Computed values

We ran HSE06 on Ta₂NbMoSe₈ (P6̄m2, #187) and found that its near-Fermi-level density of states (DOS, window half-width ≈ 0.4 eV) is 0.434 states/eV per atom.
We ran r2SCAN+D3(BJ)-ATM on the Sc₆Sn₂N (1 1 1) surface (Fm3̄m, #225) (film thickness 15.4 Å) and found that its E_vac − E_F is 3.8 eV.
We ran MACE-MPA-0 (machine-learned potential) on La₃Bi₂S (P3̄m1, #164) and found that its ΔE_f is -1.4 eV/atom.
We ran rVV10 on a neutral S-on-Se antisite defect in Sb₄SSeTe₄ (R3m, #160) (40 atoms/cell) and found that its theoretical highest occupied to lowest unoccupied eigenvalue gap is 0.159 eV.
We ran HSE06 on Zr₃InN₂ (P6₃/mmc, #194) and found that its near-Fermi-level density of states (DOS, window half-width ≈ 0.4 eV) is 0.400 states/eV per atom.
We ran HSE06 on Mg at the In position (11-fold site) in CaPdIn₅ (P4/mmm, #123) (1 out of 20) and found that its ΔE_sub is -0.1 eV.
When Mg₂AgAlTe₄ (I4̄2m, #121) is calculated with HSE06, the theoretical widest gap in the density of states around E_F is 2.667 eV and the theoretical highest occupied to lowest unoccupied eigenvalue gap is 2.667 eV.
We ran MACE-MPA-0 (machine-learned potential) on Pt₄NiAg (P4/mmm, #123) and found that its elastic constant C44 is 72.29 GPa, its polycrystalline Poisson's ratio ν (Hill average) is 0.353, its longitudinal wave velocity of the polycrystalline aggregate is 4.076 km/s, its aggregate shear-wave velocity V_S is 1.943 km/s and its θ_D from elastic constants is 262.4 K.
We ran r2SCAN on Cd at the Ni position in NiTa₂O₆ (nickel tantalate) (P4₂/mnm, #136) (1 out of 4) and found that its ΔE_sub is 0.0 eV.
We ran N12 on Fe at the Zr position in ZrGeO₄ (zirconium germanate) (C2/c, #15) (1 out of 4) (remark: doubtful: it includes the strain energy of another functional's geometry) and found that its ΔE_sub is 10.0 eV.
We ran optB88-vdW on Hf substituting for Sc in Sc3C2 (R-3c) (1 in 18) (remark: doubtful: the cells may differ in a second way, such as a distortion that only some of them made, so their differences needn't come from the stated change) and found that its near-Fermi-level density of states (DOS, window half-width ≈ 0.4 eV) is 0.638 states/eV per atom.
When Ga at the B position in NbPtB (Cmcm, #63) (1 out of 10) is calculated with r2SCAN+D3(BJ), the ΔE_sub is 2.4 eV.